DFT results

[rev-vdW-DF2] SiN* + * → N* + Si* on Al/Co-terminated CoAl(110), with * a surface site (remark: not checked against measurements): ΔE_rxn (species adsorbed separately) = -0.17 eV
[HSE06-D3(BJ)//r2SCAN+rVV10] model SiOCH: methylated a-SiO₂, 2.8 Si-CH₃ nm⁻², 1.4 OH nm⁻², reaction C-H* + RuO4 → C-(RuO4·H)*, 1.45 nm² supercell (remark: not checked against measurements; one patch of a glass that a learned potential made; the slab may have a lower form): ΔEr for forming the adsorbed products from the non-interacting reactants, with the surface annealed = -2.16 eV